Calculated properties

Within HSEsol, the (11-20) face of trigonal ordered In0.5Ga0.5Sb (P3m1, #156) (d_slab = 9.1 Å) is found to have an ionization potential of 5.20 eV.